crystal; symmetry; case; method; result
Cr3Ru4V; #229; -; DFT (LDA); "average DOS within approximately ±0.4 eV of the Fermi level 1.488 states/eV per atom; spin polarization near the Fermi level 39.03 %; maximum local spin moment 1.626 Bohr magnetons"
Rh3Ti2; -; slab model of the (001) surface, about 8 Å thick, with Ni for the outermost Rh; DFT (LDA); average DOS within approximately ±0.2 eV of the Fermi level 1.432 states/eV per atom